First-principles data

formula & space group & system & functional & remark & result \\
\hline
TaNbN2 & P-6m2 & - & DFT-r2SCAN & - & average DOS within approximately ±0.2 eV of the Fermi level 0.050 states/eV per atom \\
WMo & Pmmm & - & EAM (force field) & - & volume 16 A^3/atom \\
TiWTaC$_{3}$ & I4mm & Ta-site Zr, substitution level 1/5 & DFT-PBE & - & average DOS within approximately ±0.4 eV of the Fermi level 0.345 states/eV per atom \\
zinc-blende BP & F-43m & (110) surface, 11.3 Å film & DFT-PBE & - & avg. NN distance r$_{NN}$ 1.938 Å; separation of the film's two opposite outermost atomic planes 9.918 Å; closest atom–atom distance 1.896 Å \\
Pt$_{2}$GeSi & P2$_{1}$/m & - & LAK & - & average DOS within approximately ±0.4 eV of the Fermi level 0.265 states/eV per atom \\
(100)-oriented Si$_{3}$C$_{2}$Ge surface & I-4m2 & 9.8 Å thick & DFT-PBE & - & surface formation energy 1.0 J/m² \\
diamond cubic Si & - & substitutional In impurity, substitution level 1/54 & DFT-PBEsol & - & a-axis length 5.456 Å; avg. dopant–NN distance (4 neighbors) 2.511 Å; atomic volume change ΔΩ/Ω$_{0}$ 1.032 % \\
Ga$_{5}$AlP$_{6}$ & Cm & Ga-site Si (site 3 of 3), Si doping level: 6.67% & DFT-PBEsol & - & a-axis length 6.643 Å; cell parameter along the b axis 11.56 Å; c-axis lattice parameter 6.627 Å; avg. dopant–NN distance (4 neighbors) 2.281 Å; atomic volume change ΔΩ/Ω$_{0}$ -0.743 % \\
WMoSTeSe$_{2}$ & Pm & - & PET-OMAD-S+D3(BJ) (machine-learned potential) & - & modulus of rigidity (Hill average) 44.52 GPa; E$_{VRH}$ 109.8 GPa; maximum zone-centre vibrational frequency of the computational cell 415.7 cm-1; mixing enthalpy with respect to Pmn21 WMoSSe$_{3}$ and Pmn21 WMoSTe$_{3}$ 1.246 meV/atom; Poisson's ratio (Voigt–Reuss–Hill average) 0.233 \\
WMoSe$_{4}$ & P-3m1 & Mo-site In, substitution level 1/6 & PBE+D3(BJ) & - & a-axis length 3.312 Å; c-axis lattice parameter 25.48 Å; avg. dopant–NN distance (6 neighbors) 2.732 Å; atomic volume change ΔΩ/Ω$_{0}$ 2.057 % \\
Zr2Ti3N5 & C2/m & (001) surface, 9.8 Å film & DFT-PBE & - & work function Φ 2.1 eV \\
Al$_{7}$InSb$_{7}$As & Cm & - & LAK & doubtful: it includes the strain energy of another functional's geometry & mixing enthalpy with respect to Fmm2 In$_{8}$Sb$_{7}$As and Fmm2 Al$_{8}$Sb$_{7}$As 3.452 meV/atom \\